Calculated properties

triclinic copper titanate (CuTiO3) (space group P-1), start: r²SCAN by spin-polarised G₀W₀@r2SCAN → G0W0 quasiparticle energy of the lowest unoccupied d level measured from E_C (r2SCAN start) 0.00 eV
orthorhombic CoScCrO4 (space group Imma), start: r²SCAN by spin-polarised G₀W₀@r2SCAN → G0W0 quasiparticle energy of the lowest unoccupied d level measured from E_C (r2SCAN start) 0.00 eV